Computed values

Calculations on a two-atom system of uncharged Cu and Pb in free space (most stable electronic state found, E = 0 for the dissociated atoms) with scalar-relativistic Hartree-Fock (remark: not checked against measurements; lacks spin-orbit coupling, which matters here) yield an interatomic potential energy U(r) at r = 1.6 Å of 13.63 eV, an interatomic potential energy U(r) at r = 1.8 Å of 5.517 eV, an interatomic potential energy U(r) at r = 2 Å of 2.045 eV and an interatomic potential energy U(r) at r = 2.2 Å of 0.572 eV.
Calculations on a two-atom system of uncharged Sn and I in free space (most stable electronic state found, E = 0 for the dissociated atoms) with scalar-relativistic ωB97M-V (remark: not checked against measurements) yield an interatomic potential energy U(r) at r = 0.8 Å of 763.0 eV, an interatomic potential energy U(r) at r = 0.9 Å of 486.5 eV, an interatomic potential energy U(r) at r = 1 Å of 309.6 eV, an interatomic potential energy U(r) at r = 1.1 Å of 199.5 eV, an interatomic potential energy U(r) at r = 1.2 Å of 131.1 eV and an interatomic potential energy U(r) at r = 1.3 Å of 87.68 eV.